First-principles data

SnSi4C5 in P3m1, no. 156
functional: rev-vdW-DF2
mh* (harmonic average over directions): 0.607 m_0

beta-silicon nitride, input structure in space group P63/m
functional: DFT-r2SCAN
calculated band-gap energy: 4.99 eV
observed: Si3N4 (amorphous): band gap = 5.0 eV (stoichiometric)

In2GaAlO6 in P-6m2, at 8 GPa
functional: DFT (LDA)
wavenumber of the lowest-lying optical phonon at the Brillouin zone centre (negative if imaginary): 91.23 cm-1

Cu2AuAg in Pmm2, no. 25
functional: DFT-PBE
density of states N(E) averaged over approximately EF ± 0.2 eV: 0.296 states/eV per atom

SnMoSe4 in P2/m, no. 10
functional: DFT-r2SCAN
density of states N(E) averaged over approximately EF ± 0.2 eV: 0.514 states/eV per atom

Zn2NBr in Pnma, no. 62
functional: DFT-PBE
remark: doubtful
mh* (harmonic average over directions): 0.777 m_0

PbSrHfTiO6 in F-43m, no. 216
functional: DFT-PBEsol
remark: doubtful
average electron effective mass: 0.67 m_0

W2CoNi in P4/mmm, no. 123
functional: DFT-PBE
remark: not the ground state
density of states N(E) averaged over approximately EF ± 0.2 eV: 1.155 states/eV per atom
average band velocity magnitude at EF: 2.789 10⁵ m/s
spin polarization near the Fermi level: -0.46 %
largest atomic spin magnetic moment: 0.846 μB
elastic constant C11: 218.0 GPa
elastic constant C12: 358.5 GPa